Calculated properties

TiSiC2 (space group Pmc21), Hf substituting for Ti, 1 in 8
functional: r2SCAN
cell length a: 3.244 Å
lattice parameter b: 5.902 Å
length of lattice vector c: 4.850 Å
average distance from the dopant site to its 5 nearest neighbors: 2.257 Å
ΔV_atom/V_atom: 1.499 %

theta-MnN (space group I4/mmm, no. 139), Cd dopant on a Mn site, 1 in 16
functional: r2SCAN
cell length a: 2.999 Å
length of lattice vector c: 4.203 Å
average distance from the dopant site to its 6 nearest neighbors: 2.267 Å
ΔV_atom/V_atom: 2.734 %